DFT results

otherwise H-covered Si(110), band of the symmetric stretch of H bonded to two Si (one mode per cell) at the reacting site after the step Si2H5* → SiH* + SiH4(g) (at two bonded surface atoms (Si-Si2H5 and Si-H)), 1.3 nm² cell | rev-vdW-DF2 (remark: not checked against measurements; the product may have lower forms) | infrared intensity per cell for polarization perpendicular to the surface: 1.4 km/mol
α-cristobalite SiO2(101) slab bearing 4.9 single silanols (≡Si-OH) per square nanometer of surface, band of the O-H stretch of hydrogen-bonded OH bonded to Hf and Si (one mode per cell) at the reacting site before the step O-HfCl3* + H2O → O-HfCl2(OH)* + HCl (earlier: HfCl4 binds at O-H and loses Cl as HCl), simulation cell of 1.6 nm² | DFT-PBEsol (remark: not checked against measurements; rough, from few k-points) | total in-plane IR intensity per cell (both components added): 840 km/mol
AlN(10-10) with 1 ML NH2 atop surface Al and 1 ML H atop surface N (one per site), band of the symmetric N-H stretch of weakly hydrogen-bonded NH2 bonded to Al (4 modes per cell) at the reacting site after the step N-H* + MoO2Cl2 → N-MoO2Cl* + HCl, simulation cell of 0.9 nm² | DFT-PBEsol (remark: not checked against measurements; the product may have lower forms) | infrared intensity per cell for polarization perpendicular to the surface: 10 km/mol
hydroxylated α-Al2O3(0001) with a bridging OH density of 15.3 nm⁻², band of the antisymmetric deformation of SiH3 bonded to O (2 modes per cell) at the reacting site after the step O-H* + SiH3(NSi2H6) → O-SiH3* + disilazane, simulation cell of 1.4 nm² | rev-vdW-DF2 (remark: not checked against measurements; the product may have lower forms) | infrared intensity per cell for polarization perpendicular to the surface: 90 km/mol
β-Si3N4(0001) with 6.0 NH2 and 6.0 NH per nm², band of the symmetric C-H stretch of CH3 bonded to Si (3 modes per cell) at the reacting site after the step N-H* + SiMe3Cl → N-SiMe3* + HCl, 1.5 nm² cell | rev-vdW-DF2 (remark: not checked against measurements; the product may have lower forms) | infrared intensity per cell for polarization perpendicular to the surface: 4.1 km/mol
hydroxylated (-111)-oriented monoclinic HfO2 surface with 2.3 × 10¹⁴ terminal and 2.3 × 10¹⁴ bridging OH per cm², band of the Hf-O stretch of O bonded to Hf and Si (mixed with the skeletal bend at Si bonded to three C and O; one mode per cell) at the reacting site after the step O-H* + SiMe3Cl → O-SiMe3* + HCl, simulation cell of 1.3 nm² | r2SCAN+rVV10 (remark: not checked against measurements; the product may have lower forms; less sure, as it couples to atoms that were held) | infrared intensity per cell for polarization perpendicular to the surface: 8.6 km/mol